Simulation summary

tetragonal CuCdZnAlTe4 [I-4, #82]
functional: an optimally tuned hybrid (PBE-based)
tuned share of exact exchange at short range: 34.3 %
spread of the Wannier function that it's tuned on: 3.37 Å²

Be2TeSe [Pna21], (110) surface
functional: r2SCAN
surface energy: 0.42 J/m²

K5Se3 [I4/m]
functional: r2SCAN+rVV10
computed band gap: 0.91 eV

orthorhombic CuBe2BS4 [Pmn21, #31], temperature: 300
functional: HSE06
lattice thermal conductivity along c at 300 K by the Boltzmann equation in HSE06: 19.44 W/(m K)